First-principles data

We ran PBE+D3 on BaS (barium sulfide) (P63/mmc) (+2.4% [1-100] uniaxial strain, lateral dimensions fixed) and found that its lowest optical phonon at the zone centre (negative if imaginary) is 44.67 cm⁻¹. We ran PBE on hexagonal potassium antimonide (at 1 GPa) and found that its theoretical band gap is 0.54 eV. In experiments on K3Sb (hexagonal, P63/mmc), the band gap is 1.1 eV (n-type photocathode). We ran r²SCAN+D3(BJ) on CaCO3 (Pnma) (+1.6% biaxial strain in the (001) plane) and found that its mean electron effective mass is 1.37 electron masses. We ran r²SCAN on Nb (Im-3m) (at 2 GPa) and found that its bulk modulus is 188 GPa. In experiments on Nb (bcc, Im-3m) at ambient pressure, the bulk modulus is 171 GPa. We ran r²SCAN on CuAu-ordered In0.5Ga0.5Sb (under +5.4% shear between [100] and [001]) and found that its lowest optical phonon at the zone centre (negative if imaginary) is 47.28 cm⁻¹. When CrFeAs2 (P-3m1) ((0001) plane strained biaxially by +1%) is calculated with PBE, the lattice constant a is 3.679 Å, the lattice constant c is 5.193 Å, the density is 7.029 g/cm³, the mean distance to the nearest neighbour is 2.460 Å, the shortest distance from As to its first shell of neighbours is 2.428 Å and the longest distance from As to its first shell of neighbours is 2.555 Å. We ran PBE on CdHfSi2O7 (C2) and found that its mean electron effective mass is 0.49 electron masses. We ran PBE on δ-Pd2Al3 ((11-20) plane strained biaxially by +1.5%) and found that its density of states within about 0.2 eV of the Fermi level is 0.234 states/eV per atom. We ran PBEsol on Y2SrTiO6 (R32) (at 2 GPa) and found that its volume is 14.3 Å³ per atom. When InGaNSb (Pmc21) ([001] axis strained uniaxially by +2%) is calculated with r²SCAN, the lattice constant a is 3.964 Å, the lattice constant b is 6.841 Å, the lattice constant c is 6.310 Å, the density is 6.215 g/cm³, the mean distance to the nearest neighbour is 2.215 Å and the shortest distance from Sb to its first shell of neighbours is 2.626 Å. We ran MACE-MPA-0 (machine-learned potential) on a sheet of TiSSe and found that its formation energy is -1.21 eV per atom. When MnSiO4 (Cmmm) is calculated with HSE06 (remark: not the ground state), the net magnetic moment is 0.50 μB per atom. We ran mBJ on zinc blende gallium nitride and found that its hole mass (harmonic mean over directions) is 0.479 m_e. Measurements on GaN (wurtzite, P63mc) find a hole mass of 0.8 m_e. When PdFe2 (C2/c) is calculated with PBEsol, the density is 9.543 g/cm³, the mean distance to the nearest neighbour is 2.557 Å, the lattice constant a is 4.596 Å, the lattice constant b is 7.823 Å, the lattice constant c is 4.522 Å and the β of the conventional cell is 111.0 °. When Eu3In2O5F2 (I4/mmm) (on the lattice of Ba3In2O5F2) is calculated with LDA+U, the largest spin moment on one atom is 6.775 μB. We ran PBEsol on Be3B2O6 (P42/mnm) (-3% [100] uniaxial strain, lateral dimensions fixed) and found that its theoretical band gap is 7.55 eV.